DFT results

[DFT (PBEsol)] Ag4Zn3 (space group Cmmm), neutral Zn vacancy, 28-atom cell, Zn-rich (remark: doubtful): E_f = 0.5 eV